Computed values

With DFT-r2SCAN, we obtain for Heusler GaCu<sub>2</sub>Sc (Fm-3m) a plasma frequency ω<sub>p</sub> of 5.1 eV, a root-mean-square Fermi velocity of 0.66 ×10⁶ m/s, a ħω_ln of 12 meV, a coupling-weighted RMS phonon energy of 17 meV, a λ⟨ω²⟩ of 98 meV² and an energy below which phonons contribute 50% of the EPC constant λ of 11 meV. Calculations on PdSbTe (P213) with DFT-r2SCAN yield a plasma frequency ω<sub>p</sub> of 3.7 eV, a root-mean-square Fermi velocity of 0.54 ×10⁶ m/s, a ħω_ln of 12 meV, a coupling-weighted RMS phonon energy of 13 meV, a λ⟨ω²⟩ of 61 meV² and an energy below which phonons contribute 50% of the EPC constant λ of 11 meV. Calculations on CsCl-type RuHf with DFT-r2SCAN yield a plasma frequency ω<sub>p</sub> of 4.2 eV, a root-mean-square Fermi velocity of 0.82 ×10⁶ m/s, a ħω_ln of 19 meV, a coupling-weighted RMS phonon energy of 21 meV, a λ⟨ω²⟩ of 47 meV² and an energy below which phonons contribute 50% of the EPC constant λ of 22 meV. Calculations on Ni3Ga7 (Im-3m) with DFT-r2SCAN yield a plasma frequency ω<sub>p</sub> of 4.9 eV, a root-mean-square Fermi velocity of 0.83 ×10⁶ m/s, a ħω_ln of 13 meV, a coupling-weighted RMS phonon energy of 16 meV, a λ⟨ω²⟩ of 86 meV² and an energy below which phonons contribute 50% of the EPC constant λ of 13 meV. Calculations on Mo<sub>6</sub>WV (P4/mmm) with DFT-r2SCAN yield a plasma frequency ω<sub>p</sub> of 7.0 eV, a root-mean-square Fermi velocity of 0.76 ×10⁶ m/s, a ħω_ln of 24 meV, a coupling-weighted RMS phonon energy of 26 meV, a λ⟨ω²⟩ of 200 meV² and an energy below which phonons contribute 50% of the EPC constant λ of 25 meV. With DFT-r2SCAN, we obtain for Sn<sub>7</sub>Ir<sub>5</sub> (I4mm) a plasma frequency ω<sub>p</sub> of 2.7 eV, a root-mean-square Fermi velocity of 0.40 ×10⁶ m/s, a density of states at the Fermi level for both spins of 0.35 per eV per atom, an electron-phonon coupling parameter λ<sub>ep</sub> of 0.39, a transport electron-phonon coupling constant of 0.41 and an energy below which phonons contribute 50% of the transport coupling constant λ<sub>tr</sub> of 11 meV. Calculations on Ga<sub>3</sub>RuTm (Pm-3m) with DFT-r2SCAN yield a plasma frequency ω<sub>p</sub> of 3.7 eV, a root-mean-square Fermi velocity of 0.53 ×10⁶ m/s, a density of states at the Fermi level for both spins of 0.32 per eV per atom, an electron-phonon coupling parameter λ<sub>ep</sub> of 0.37, a transport electron-phonon coupling constant of 0.39 and an energy below which phonons contribute 50% of the transport coupling constant λ<sub>tr</sub> of 14 meV. With DFT-r2SCAN, we obtain for SrPtIn6 (P4/mmm) a Drude plasma frequency in the a direction of 5.5 eV and a ħω_p,c of 4.2 eV. With DFT-r2SCAN, we obtain for Pd<sub>3</sub>Sr<sub>2</sub>P<sub>3</sub> (Immm) a Drude plasma frequency in the a direction of 3.7 eV, a Drude plasma frequency along b of 3.4 eV and a ħω_p,c of 1.9 eV. Calculations on ordered Hf<sub>0.5</sub>Ti<sub>0.5</sub>N (I4<sub>1</sub>/amd) with PBEsol + SOC yield a plasma frequency ω<sub>p</sub> of 7.5 eV, a root-mean-square Fermi velocity of 0.76 ×10⁶ m/s, a density of states at the Fermi level for both spins of 0.38 per eV per atom, an electron-phonon coupling parameter λ<sub>ep</sub> of 0.83, a transport electron-phonon coupling constant of 1.11 and an energy below which phonons contribute 50% of the transport coupling constant λ<sub>tr</sub> of 23 meV. Calculations on A15 AlMo<sub>3</sub> (Pm-3n) with DFT-r2SCAN yield a plasma frequency ω<sub>p</sub> of 4.2 eV, a root-mean-square Fermi velocity of 0.50 ×10⁶ m/s, a density of states at the Fermi level for both spins of 0.41 per eV per atom, an electron-phonon coupling parameter λ<sub>ep</sub> of 0.33, a transport electron-phonon coupling constant of 0.34 and an energy below which phonons contribute 50% of the transport coupling constant λ<sub>tr</sub> of 24 meV. Calculations on Sc<sub>6</sub>SiSe<sub>5</sub> (C2/m) with DFT-r2SCAN yield a plasma frequency ω<sub>p</sub> of 3.7 eV, a root-mean-square Fermi velocity of 0.46 ×10⁶ m/s, a ħω_ln of 19 meV, a coupling-weighted RMS phonon energy of 22 meV, a λ⟨ω²⟩ of 150 meV² and an energy below which phonons contribute 50% of the EPC constant λ of 21 meV.